DFT results

r²SCAN+rVV10 and r²SCAN run on Sr6Te5Se [C2/m, monoclinic] finished: ν of the strongest IR band = 123 cm-1, IR intensity of the most intense mode = 362 km/mol, total IR intensity = 1966 km/mol, maximum polar LO phonon wavenumber = 174 cm-1